Calculated properties

| crystal | system | method | remark | result |
|---|---|---|---|---|
| low-density amorphous structure of InGaZnO4 at 5.53 grams per cubic centimetre | In atom (neighbours O at 2.10, 2.10, 2.19, 2.21, 2.22 and 2.35 Å; nearest metal In at 3.23 Å; 4.65 Å from the defect) at an O vacancy with one H 2.4 Å away (charge 0; as H on metal; the missing O was bonded to 2 In and 1 Zn; the metals nearest to the vacant site are In at 1.9 Å, In at 2.3 Å, Zn at 2.4 Å, In at 3.2 Å and Zn at 3.3 Å) | r2SCAN | a learned potential made the glass; this form is never the stable one in HSE06 | s-like net spin within the atom's PAW radius 0.003 electrons; l = 1 projected spin population in the atom's PAW augmentation sphere 0.000 electrons; d-orbital spin population in the atom's PAW sphere 0.001 electrons |
| Ga2O3 in the amorphous state | O atom (neighbours Ga at 1.87 Å (which has 3 O), Ga at 1.95 Å (5 O), Ga at 1.95 Å (4 O); 1.91 Å from the defect) at an O vacancy with one H 3.0 Å away (charge 0; as H on metal; the missing O was bonded to 3 Ga; the metals nearest to the vacant site are Ga at 1.2 Å, Ga at 1.8 Å, Ga at 2.5 Å, Ga at 3.1 Å and Ga at 3.2 Å) | LAK on r²SCAN geometries | a learned potential made the glass; this form is never the stable one in HSE06 | s-like net spin within the atom's PAW radius 0.004 electrons; l = 1 projected spin population in the atom's PAW augmentation sphere 0.076 electrons |
| a-GaZnO (Ga:Zn = 5:1) | O atom (neighbours Ga at 1.83 Å (which has 4 O), Ga at 1.94 Å (4 O), Ga at 2.09 Å (5 O); 3.92 Å from the defect) at an O vacancy (charge +1; the missing O was bonded to 4 Ga; nearest metals Ga at 1.8 Å, Ga at 2.0 Å, Ga at 2.2 Å, Ga at 2.4 Å and Ga at 3.0 Å) | LAK on r²SCAN geometries | a learned potential made the glass; this form is never the stable one in HSE06 | s-like net spin within the atom's PAW radius 0.013 electrons; l = 1 projected spin population in the atom's PAW augmentation sphere 0.055 electrons |
| amorphous In-Ga-Zn-O (In:Ga:Zn = 2:1:3) | Zn atom (neighbours O at 1.92, 1.96 and 2.08 Å; nearest metal Zn at 2.64 Å; 1.59 Å from the defect) with the most spin in its sphere at an O vacancy with one H 3.5 Å away (charge 0; as H on metal; the missing O was bonded to 1 Ga and 3 Zn; the metals nearest to the vacant site are Zn at 1.6 Å, Zn at 2.0 Å, Zn at 2.0 Å, Zn at 2.2 Å and Zn at 3.2 Å) | r2SCAN | a learned potential made the glass; this form is never the stable one in HSE06 | s-like net spin within the atom's PAW radius 0.067 electrons; l = 1 projected spin population in the atom's PAW augmentation sphere 0.061 electrons; d-orbital spin population in the atom's PAW sphere -0.003 electrons |
| amorphous In-Ga-Zn-O (In:Ga:Zn = 5:1:6) | O atom (neighbours Zn at 2.03 Å (which has 4 O), In at 2.14 Å (3 O), In at 2.17 Å (5 O), In at 2.21 Å (6 O); 3.26 Å from the defect) at an O vacancy with one H 2.7 Å away (charge 0; as H on metal; the missing O was bonded to 2 In and 2 Zn; the metals nearest to the vacant site are In at 2.0 Å, Zn at 2.0 Å, In at 2.2 Å, Zn at 2.7 Å and Ga at 3.6 Å) | HSE06 on r²SCAN geometries | a learned potential made the glass; this form is never the stable one in HSE06 | s-like net spin within the atom's PAW radius 0.005 electrons; l = 1 projected spin population in the atom's PAW augmentation sphere 0.043 electrons |
| amorphous In-Ga-Zn oxide (In:Ga:Zn = 2:1:1) | In atom (neighbours O at 2.02, 2.07, 2.08 and 2.27 Å; H at 2.44 Å; nearest metal Zn at 2.97 Å; 2.26 Å from the defect) at an O vacancy with one H 2.0 Å away (charge 0; as H on metal; the missing O was bonded to 1 In, 1 Ga and 1 Zn; the metals nearest to the vacant site are Ga at 1.7 Å, In at 2.3 Å, Zn at 2.6 Å, Zn at 2.9 Å and Ga at 3.4 Å) | HSE06 on r²SCAN geometries | a learned potential made the glass; this form is never the stable one in HSE06 | s-like net spin within the atom's PAW radius 0.005 electrons; l = 1 projected spin population in the atom's PAW augmentation sphere 0.013 electrons; d-orbital spin population in the atom's PAW sphere 0.009 electrons |
| a-GaZnO (Ga:Zn = 1:2) | O atom (neighbours Ga at 1.88 Å (which has 3 O), Zn at 1.93 Å (4 O), Zn at 2.00 Å (5 O), Zn at 2.09 Å (4 O); 2.92 Å from the defect) at an O vacancy holding one H (charge 0; as H on metal; the missing O was bonded to 1 Ga and 2 Zn; nearest metals Zn at 1.7 Å, Ga at 1.9 Å, Zn at 2.3 Å, Zn at 3.2 Å and Zn at 3.4 Å) | LAK on r²SCAN geometries | a learned potential made the glass; it may ionize in a larger cell; this form is never the stable one in HSE06 | s-like net spin within the atom's PAW radius 0.007 electrons; l = 1 projected spin population in the atom's PAW augmentation sphere 0.048 electrons |
| amorphous In-Ga-Zn oxide (In:Ga:Zn = 1:2:1) | O atom (neighbours Ga at 1.86 Å (which has 3 O), Ga at 1.99 Å (6 O), In at 2.11 Å (6 O), In at 2.57 Å (5 O); 2.87 Å from the defect) at an O vacancy with one H 2.0 Å away (charge 0; as H on metal; the missing O was bonded to 2 Ga and 1 Zn; the metals nearest to the vacant site are Ga at 1.6 Å, Zn at 2.1 Å, Ga at 2.3 Å, Ga at 3.1 Å and Zn at 3.1 Å) | r2SCAN | a learned potential made the glass; this form is never the stable one in HSE06 | s-like net spin within the atom's PAW radius 0.004 electrons; l = 1 projected spin population in the atom's PAW augmentation sphere 0.058 electrons |
| a-GaZnO (Ga:Zn = 2:1) | Zn atom (neighbours O at 1.94, 1.98, 2.05, 2.22 and 2.27 Å; nearest metal Ga at 3.12 Å; 3.34 Å from the defect) at an O vacancy with one H 3.6 Å away (charge 0; as H on metal; the missing O was bonded to 2 Ga and 1 Zn; the metals nearest to the vacant site are Ga at 1.6 Å, Ga at 1.8 Å, Zn at 2.1 Å, Ga at 3.2 Å and Ga at 3.3 Å) | r2SCAN | a learned potential made the glass; this form is never the stable one in HSE06 | s-like net spin within the atom's PAW radius 0.003 electrons; l = 1 projected spin population in the atom's PAW augmentation sphere 0.003 electrons; d-orbital spin population in the atom's PAW sphere 0.005 electrons |
| a-GaZnO (Ga:Zn = 1:5) | Zn atom (neighbours O at 1.97, 1.99 and 2.03 Å; nearest metal Zn at 2.54 Å; 4.5 Å from the defect) with the most spin in its sphere at an O vacancy holding one H (charge 0; as H on metal; the missing O was bonded to 2 Ga and 1 Zn; nearest metals Ga at 1.9 Å, Ga at 2.1 Å, Zn at 2.5 Å, Zn at 2.8 Å and Zn at 2.8 Å) | LAK on r²SCAN geometries | a learned potential made the glass; it may ionize in a larger cell; this form is never the stable one in HSE06 | s-like net spin within the atom's PAW radius 0.089 electrons; l = 1 projected spin population in the atom's PAW augmentation sphere 0.062 electrons; d-orbital spin population in the atom's PAW sphere 0.004 electrons |
| amorphous In-Ga-Zn-O (In:Ga:Zn = 1:3:6) | Zn atom (neighbours O at 1.88, 1.88 and 1.90 Å; nearest metal Zn at 2.80 Å; 1.69 Å from the defect) at an O vacancy with one H 4.0 Å away (charge 0; as H on metal; the missing O was bonded to 1 Ga and 3 Zn; the metals nearest to the vacant site are Zn at 1.6 Å, Zn at 1.7 Å, Zn at 1.8 Å, Zn at 3.5 Å and Zn at 3.5 Å) | r2SCAN | a learned potential made the glass; this form is never the stable one in HSE06 | s-like net spin within the atom's PAW radius -0.003 electrons; l = 1 projected spin population in the atom's PAW augmentation sphere 0.006 electrons; d-orbital spin population in the atom's PAW sphere 0.015 electrons |
| a-InGaO (In:Ga = 1:2) | O atom (neighbours Ga at 1.83 Å (which has 4 O), Ga at 1.84 Å (4 O), In at 2.16 Å (4 O); 3.11 Å from the defect) at an O vacancy holding one H (charge 0; as H on metal; the missing O was bonded to 1 In and 2 Ga; nearest metals Ga at 1.7 Å, In at 2.1 Å, Ga at 2.4 Å, In at 3.0 Å and Ga at 3.6 Å) | HSE06 on r²SCAN geometries | a learned potential made the glass; it may ionize in a larger cell; this form is never the stable one in HSE06 | s-like net spin within the atom's PAW radius 0.006 electrons; l = 1 projected spin population in the atom's PAW augmentation sphere 0.033 electrons |